DFT results

| Compound | Symmetry | System | Functional | Remark | Result |
|---|---|---|---|---|---|
| FeLiP | P4/nmm, No. 129 | - | PBE+SOC | - | electronic density of states near the Fermi level (within about 0.4 eV) 0.491 states/eV per atom |
| PdSi<sub>4</sub>TiZr<sub>2</sub> | Pm, No. 6 | point defect Ge<sub>Si</sub> (next to 2 Pd, 5 Si, 2 Ti and 3 Zr), with 12.5% germanium | DFT-PBEsol | - | electronic density of states near the Fermi level (within about 0.4 eV) 0.437 states/eV per atom |
| CoNiSi<sub>4</sub> | P4/mmm, No. 123 | - | DFT (LDA) | - | electronic density of states near the Fermi level (within about 0.4 eV) 0.206 states/eV per atom |
| Mg7V | Fm-3m | - | WC | not the ground state | electronic density of states near the Fermi level (within about 0.4 eV) 0.667 states/eV per atom; spin polarisation near the Fermi level 1.69 %; largest local magnetic moment (spin contribution) 2.589 μ_B |
| NbS<sub>4</sub>W | - | nanosheet | GFN1-xTB (tight binding) | - | electronic density of states near the Fermi level (within about 0.4 eV) 0.573 states/eV per atom |
| O<sub>8</sub>TiV<sub>3</sub> | Cmmm, No. 65 | point defect N<sub>O</sub> (site 3 of 3), 1 out of 16 | DFT-r2SCAN | - | electronic density of states near the Fermi level (within about 0.4 eV) 0.244 states/eV per atom; spin polarisation near the Fermi level 99.42 %; net spin magnetic moment per cell 5 μ_B; largest local magnetic moment (spin contribution) 0.996 μ_B |
| B<sub>2</sub>Ta<sub>3</sub> | P4/mbm, No. 127 | neutral point defect V<sub>B</sub>, supercell size: 30 atoms | DFT-r2SCAN | - | electronic density of states near the Fermi level (within about 0.4 eV) 0.339 states/eV per atom |
| IrAgCuAl9 | P4mm | neutral Al vacancy (next to 8 Al and 4 Ir), 24-atom cell | DFT-PBEsol | - | electronic density of states near the Fermi level (within about 0.4 eV) 0.321 states/eV per atom |